{"formula": "W3MoS2Se6", "sg": "#6", "case": "uniaxial strain ∥ [010]: +3%", "xc": "optB88-vdW", "effective mass of electrons [m_e]": 0.61}
{"formula": "B3Al2As5", "sg": "C2", "xc": "DFT-PBE", "ρ [g/cm³]": 4.398, "average nearest-neighbor distance [Å]": 2.181, "unit-cell parameter a [Å]": 11.40, "lattice parameter b [Å]": 5.211, "length of lattice vector c [Å]": 8.104, "lattice angle β of the conventional cell [°]": 133.7}
{"formula": "B6N5As", "sg": "P-6m2", "xc": "GFN1-xTB (tight binding)", "remark": "doubtful: it relaxed to a cell whose proportions differ from the given one's by over 8%; without LO-TO splitting", "highest phonon wavenumber at q = 0 (without LO–TO splitting) [cm-1]": 2112}
{"formula": "TiOHCl", "sg": "#25", "xc": "DFT-PBEsol", "first-shell H bond distance (max.) [Å]": 0.995}